Computed values

Crystal & Symmetry & System & Functional & Result \\
\hline
GaBi$_3$S$_3$Te$_3$ & Pm & (001) biaxial strain, ε = -1.2% & GW (G0W0 from r²SCAN) & calculated band gap 1.1 eV \\
BaSiF$_6$ & R-3 & - & DFT-HSE06 & effective mass of electrons 0.53 m₀ \\